Calculated properties

PET-OMAD-S (machine-learned potential) gives Na4MgAg [I422] a shear modulus (Hill average) of 5.47 GPa, a Young's modulus (Hill average) of 14.59 GPa, an elastic constant C11 of 17.04 GPa, an elastic constant C12 of 13.91 GPa, an elastic constant C13 of 9.43 GPa and an elastic constant C33 of 36.15 GPa.